| Crystal | Symmetry | Functional | ΔEf [eV atom⁻¹] |
|---|---|---|---|
| CoSnO4 (cobalt tin oxide) | Pbcn | r²SCAN+U | -1.39 |